| Compound | Symmetry | Functional | Remark | ΔEf [eV atom⁻¹] |
|---|---|---|---|---|
| LaHfAu2Ga2 | P-6m2 | rSCAN | doubtful: it includes the strain energy of another functional's geometry | -0.72 |
| RuTaGe | P-6m2, No. 187 | DFT-LDA | - | -0.38 |
| GaAlCuO₄ | Imma, No. 74 | HSE06 hybrid DFT | - | -1.98 |
| Ga₃ZnCa | I-4m2, No. 119 | MS2 | - | -0.39 |
| GaBNAs | Amm2, No. 38 | RPA@r²SCAN | - | -0.30 |
| GaAl3N3P | Amm2 | HSE06 hybrid DFT | doubtful: it includes the strain energy of another functional's geometry | -0.87 |
| Hg₂MgSe₂Te | Cm, No. 8 | WC | doubtful: it includes the strain energy of another functional's geometry | -0.52 |
| Al₂ScN₃ | I-4m2, No. 119 | DFT-LDA | doubtful: it includes the strain energy of another functional's geometry | -1.67 |